Calculations on MgBeAsH in P3m1 with MACE-MPA-0 (machine-learned potential) yield a C$_{44}$ of 21.79 GPa, a Poisson's ratio ν$_H$ in the Hill approximation of 0.313, an aggregate compressional wave velocity V$_P$ of 5.399 km/s, a transverse elastic wave velocity in the polycrystal of 2.815 km/s and a Θ$_D$ (elastic) of 398.4 K.
With PET-OMAD-S (machine-learned potential), we obtain for monoclinic Al$_3$InZn in Cm, #8 (remark: doubtful) a bulk modulus B of 61 GPa.
With PBEsol+D3, we obtain for trigonal Al$_2$Ge$_2$O$_8$Sr in P$\bar{3}$, #147 a ΔE$_f$ of -2.50 eV/atom.
With HSE03, we obtain for monoclinic CN$_2$Ti$_6$Zr$_3$ in C2/m, #12 a DOS within ~0.4 eV of E$_F$ of 0.530 states/eV per atom.
Calculations on rhombohedral As$_3$Be$_4$Na in R$\bar{3}$m, #166 with DFT (PBEsol) yield a C$_{13}$ of 19.49 GPa, a C$_{33}$ of 99.99 GPa, a C$_{44}$ of 28.30 GPa, a Poisson's ratio ν$_H$ in the Hill approximation of 0.221, an aggregate compressional wave velocity V$_P$ of 5.602 km/s and a transverse elastic wave velocity in the polycrystal of 3.354 km/s.
With MACE-MPA-0 (machine-learned potential), we obtain for monoclinic LaMg$_2$Zn$_2$ in C2/m, #12 (remark: doubtful: it relaxed to a cell whose proportions differ from the given one's by over 8%) a min. optical phonon freq. at Γ (imag. as negative) of 72.93 cm⁻¹.
Calculations on tetragonal Ga$_6$RhSr in P4/mmm, #123 with WC yield a theoretical E$_g$ of 0.00 eV.
With DD-RSH-CAM, we obtain for CdGeO3 ilmenite in R-3 a theoretical minimum vertical band gap of 4.812 eV.
With r2SCAN meta-GGA, we obtain for SrIr3Ga2 in P6/mmm a bulk modulus B of 165 GPa.
Calculations on cubic P$_3$Sc$_4$Se in Pm$\bar{3}$m, #221 with DFT (PBEsol) yield a DOS within ~0.2 eV of E$_F$ of 0.206 states/eV per atom, a VRH shear modulus G of 67.76 GPa, a modulus of elasticity (Hill average) of 166.8 GPa, a C$_{11}$ of 238.4 GPa, a C$_{12}$ of 35.89 GPa and a C$_{44}$ of 51.52 GPa.
With DFT (PBEsol), we obtain for cubic Ag$_5$Sr in F$\bar{4}$3m, #216 (at 1 GPa) (remark: doubtful) a DOS within ~0.2 eV of E$_F$ of 0.507 states/eV per atom.
Calculations on rhombohedral AlB$_4$N$_5$ in R3m, #160 with LAK yield an electron effective mass of 0.52 m_e.
Calculations on tetragonal Mo$_4$NbPt$_2$Rh in P$\bar{4}$m2, #115 with DFT (PBEsol) yield a ΔE$_f$ of -0.23 eV/atom.
Calculations on monoclinic CuNbO$_3$ in C2/m, #12 (+0.8% isotropic strain within the (001) plane) with r2SCAN+D3(BJ) (remark: doubtful) yield a mean high-frequency relative permittivity of 5.767 and a long-wavelength refractive index n$_∞$ averaged over polarisation directions of 2.401.
With PET-MAD-S 1.6 (machine-learned potential), we obtain for tetragonal Pt$_2$SnSrTi in I$\bar{4}$m2, #119 a volume per atom of 21.7 Å³/atom.
Calculations on orthorhombic AlLa$_5$ in Cmmm, #65 with r2SCAN meta-GGA yield a DOS within ~0.2 eV of E$_F$ of 1.242 states/eV per atom, a polarization-averaged intraband plasma energy of 3.427 eV and a direction-averaged resistivity scaling figure of merit (ρ$_{0λ}$) of 16.14 10⁻¹⁶ Ω m².